First-principles data

Formula  Symmetry  Case  Method  Remark  Result  experiment
SnSi4C5  P3m1  +3% uniaxial strain along [1-100]  TPSS  -  mh* (harmonic average over directions) 0.578 m0  -
As2Na2Sn  Ibam, no. 72  -  DFT-r2SCAN  doubtful  mh* (harmonic average over directions) 0.504 m0  -
Ge2Sc2Te5  P-3m1, no. 164  under biaxial strain of -2% in the (0001) plane  rVV10  -  mh* (harmonic average over directions) 0.508 m0; total energy per atom referenced to zero strain 6.190 meV/atom; mean in-plane normal stress in the tension-positive convention -1.709 GPa  -
ordered CdTe0.75S0.25  Cm, no. 8  -  AM05  -  mh* (harmonic average over directions) 0.159 m0  -
Ge2N2O  Cmc21  -3.6% biaxial strain in the (100) plane  DFT (LDA)  -  mh* (harmonic average over directions) 1.878 m0  -
In4TeSeS2  P3m1  -  r2SCAN+rVV10  -  mh* (harmonic average over directions) 0.499 m0  -
ZrSi3O8  R3m  on the lattice of GeSi3O8  DFT-PBE  doubtful  mh* (harmonic average over directions) 1.742 m0  -
BiKO6TaY  P4mm, no. 99  -  AM05  -  mh* (harmonic average over directions) 1.522 m0  -
ordered Ge0.25Si0.75C  P3m1, no. 156  at p = 5 GPa  GFN1-xTB (tight binding)  -  mh* (harmonic average over directions) 0.957 m0  -
HfZr2SiO8  Pmmm  -  rSCAN  -  mh* (harmonic average over directions) 2.497 m0  -
ordered ZnSe0.5Te0.5  P3m1, no. 156  uniaxial strain ∥ [0001]: -1.2%  GLLB-SC  -  mh* (harmonic average over directions) 0.295 m0  -
HgI6Pb2  P3m1, no. 156  -  GLLB-SC  -  mh* (harmonic average over directions) 0.933 m0  -
ordered Si0.5Ge0.5  C2/c, no. 15  at p = 1.5 GPa  MS2  -  mh* (harmonic average over directions) 0.196 m0  -
vacancy-ordered double perovskite Cl6Cs2Sn  -  -  r2SCAN+D3(BJ)  doubtful  mh* (harmonic average over directions) 1.714 m0  -
ordered AlSe0.5S0.5  P-6m2, no. 187  -  DFT (LDA)  -  mh* (harmonic average over directions) 0.465 m0  -
TiPt2S2Se4  -  sheet, -2% uniaxial strain along a shortest lattice vector  DFT (LDA)  -  mh* (harmonic average over directions) 0.235 m0  -
β-N4Si3  -  uniaxial strain ∥ [1-100]: -2.4%  GFN1-xTB (tight binding)  -  mh* (harmonic average over directions) 1.673 m0; total energy per atom referenced to zero strain 4.654 meV/atom; stress along the uniaxial loading direction (positive for tension) -5.382 GPa  -
ordered Mg0.2Zn0.8O  R3m, no. 160  -  DFT (LDA)  -  mh* (harmonic average over directions) 0.488 m0  -
PbS2Zn  P3m1, no. 156  -  mBJ  -  mh* (harmonic average over directions) 0.746 m0  -
Al2InN4Y  Pmm2, no. 25  -  DFT-PBE  -  mh* (harmonic average over directions) 0.215 m0  -
ordered W0.5Mo0.5S0.5Te1.5  P3m1, no. 156  uniaxial strain ∥ [1-100]: -1.2%  rVV10  doubtful: the gap is so narrow that the bands may be inverted  mh* (harmonic average over directions) 1.171 m0  -
ordered AlSe0.75S0.25  -  2D slab  DFT-r2SCAN  doubtful  mh* (harmonic average over directions) 2.248 m0  -
LiPb2ReO6  Fm-3m  -  rSCAN  -  mh* (harmonic average over directions) 0.483 m0  -
TlBr  F-43m  on the lattice of TlCl  revPBE  -  mh* (harmonic average over directions) 1.267 m0  unstrained TlBr (cubic, Pm-3m): hole mass = 0.7 m_e (polaron)